{"formula": "C12H18O2S", "sg": "P-1, No. 2", "xc": "r2SCAN+rVV10 shifted to the HSE06 gap", "long-wavelength refractive index": 1.69, "optical permittivity ε_opt": 2.87, "optical constant n at 589 nm": 1.71, "long-wavelength Δn": 0.124, "refractive-index anisotropy at 589 nm": 0.140, "Abbe's number": 45}